First-principles data

With HSE06, we obtain for a nitrogen-on-oxygen substitution (N_O) in La3OSc (R-3m, No. 166) (1 out of 7) a density of states within about 0.4 eV of the Fermi energy of 0.773 states/eV per atom. Calculations on a vanadium-on-hafnium substitution in Hf2Se8TiZr (P2/m, No. 10) (1 out of 6) with rVV10 (remark: doubtful: the moment doesn't fit the electron count, so bands are partly filled on this k-mesh) yield a density of states within about 0.4 eV of the Fermi energy of 0.269 states/eV per atom, an electron spin polarization in an energy window around E_F of 36.21 %, a net μ_spin per cell of 1.438 μB and a maximum spin magnetic moment on a single atom of 1.387 μB. With rMS-RPBEl, we obtain for LaRhSi (P213, No. 198) a density of states within about 0.4 eV of the Fermi energy of 0.440 states/eV per atom. Calculations on a platinum-on-palladium substitution (Pt_Pd) in L12 Pd3Ti (2.08% Pt substitution) with SOGGA yield a density of states within about 0.4 eV of the Fermi energy of 0.880 states/eV per atom. With PBEsol, we obtain for a neutral Ni vacancy in Fe3PtNi4 (I4/mmm) (32-atom cell) a density of states within about 0.4 eV of the Fermi energy of 0.842 states/eV per atom, an electron spin polarization in an energy window around E_F of -50.27 %, a net μ_spin per cell of 45.16 μB and a maximum spin magnetic moment on a single atom of 2.867 μB. Calculations on a neutral vacant platinum site (Va_Pt) (site 4 of 5) in GaPd3Pt12 (P4/mmm, No. 123) (calculated in a cell of 32 atoms) with vdW-DF2 yield a density of states within about 0.4 eV of the Fermi energy of 1.206 states/eV per atom. With PBEsol, we obtain for a hafnium-on-yttrium substitution (Hf_Y) (site 3 of 3) in AgMg4Y5 (P4/mmm, No. 123) (1 out of 20) a density of states within about 0.4 eV of the Fermi energy of 1.033 states/eV per atom. With SG4, we obtain for a gallium-on-germanium substitution (Ga_Ge) in B2GeMg2Rh5 (P4/mbm, No. 127) (1 out of 4) a density of states within about 0.4 eV of the Fermi energy of 0.240 states/eV per atom.